Calculations on a surface O atom (bonded to 3 Zr, and to Ta of the adsorbate; 0.8 Å below the adsorbate-free surface's top heavy atom) beside the adsorbed product of the step O-H* + TaCl5 → O-TaCl4* + HCl on hydroxylated monoclinic ZrO2(-111), with 4.5 bridging OH per nm² (coverage 0.75 per nm²) with r2SCAN on r2SCAN+rVV10 geometries (remark: the product may have lower forms) yield a ground-state Bader charge of O of -1.28 e and a final-state Bader charge of O, including the core-hole charge of -0.81 e.